Computed values

MEAM (force field) gives CoFeMn<sub>2</sub> [Pmm2] a G<sub>H</sub> of 50.35 GPa, an E<sub>VRH</sub> of 137.4 GPa, a Poisson's ratio ν<sub>H</sub> in the Hill approximation of 0.364, a longitudinal acoustic velocity (polycrystalline average) of 5.458 km s⁻¹, a S-wave velocity of the polycrystalline material of 2.520 km s⁻¹ and an elastic-constant Debye temperature T<sub>D</sub> of 371.6 K. GGA-PBEsol predicts that Pb<sub>2</sub>SSe [Pmm2] has a ΔE<sub>f</sub> of -0.53 eV/atom.